Calculated properties

Compound & System & Method & Remark & Stable charge with the Fermi level at the VBM of InAs [e] & Stable charge with the Fermi level at the CBM of InAs [e] \\
\hline
arsenic vacancy near the interface between Al$_2$O$_3$ and In-terminated InAs(001) & depth 2.0 Å into InAs from interface 1 (top cation-terminated InAs(001)/Al$_2$O$_3$ interface), bonded to 4 In & TASK & one site in one model; shallow levels aren't counted; a nearby site is lower; a lower state of another sort isn't counted; includes a wider rearrangement of the stack; the defect moves or rebonds away from this site & 3 & 1 \\